PBEsol+U predicts that the (010) surface of SrVO3 [P21/m] (7.9 Å film) has a largest local spin magnetic moment μ_spin of 1.019 μ_B.

r²SCAN predicts that a (1 0 0)-oriented SScSe surface [P21] (3.7 Å slab) has a mean nearest-neighbour (NN) spacing of 2.459 Å, a vertical distance between the film's topmost and bottommost nuclei of 2.602 Å and a minimum nearest-neighbour distance of 2.373 Å.

r2SCAN+rVV10 gives a Fe_{Mn} center in orthorhombic F3KMn [Pnma] (1-in-8 replacement) (remark: not the ground state; doubtful: it includes the strain energy of another functional's geometry) a substitution energy E_sub of 1.7 eV.

HSE06 predicts that a Vac_{Pd}[0] center in PdTaZn2 [P4/mmm] (32-atom cell, chemical potentials of the pure elements) (remark: doubtful: it includes the strain energy of another functional's geometry) has a formation energy E_f of 1.6 eV.

HSE06 predicts that neutral vanadium on the Au site in AuNiV2 [P4/mmm] (32-site supercell) has a N(E) within ~0.4 eV of E_F of 0.658 states/eV per atom.

r2SCAN+D3(BJ) predicts that a 2D form of MoS2Se2Ta [Pmc21] (2-layer-thick film) (remark: doubtful) has a work function of 5.9 eV.

r²SCAN predicts that a (010) thin film of AgF2 (around 11 angstroms thick, outermost fluorine swapped out for iodine) has a N(E) within ~0.2 eV of E_F of 0.581 states/eV per atom.

PET-OMAD-S (machine-learned potential) gives a Ru_{Ti}[0] center (site 3 of 3) in C3Ru2Ti5 [R-3m] (40-atom cell, chemical potentials of the pure elements) a formation energy E_f of 1.6 eV.

PBEsol gives CrO6PbReSr [F-43m] (remark: doubtful) a net spin moment of 0.1 μ_B/atom.

HSE06 gives Mg2ZnTe3 [Cc] an a-axis length of 7.785 Å, a cell length b of 13.51 Å, a unit-cell edge length c of 7.768 Å, a ρ_calc of 4.278 g/cm³, a mean nearest-neighbour (NN) spacing of 2.711 Å and a β (conventional cell) of 109.3 °.

r²SCAN gives a Lu_{Ca} center in CaF6Ti [C2/m] (1-in-4 replacement) an a-axis length of 10.09 Å, a cell length b of 5.810 Å, a unit-cell edge length c of 5.814 Å, an average of the 6 shortest interatomic distances from the doping site of 2.141 Å and a change in cell volume per atom of -0.698 %.

r2SCAN+D3(BJ)+SOC gives a 2D form of H2ILa [P-3m1] (layer number N = 1) a hole effective mass (harmonic mean over directions) of 1.469 m0.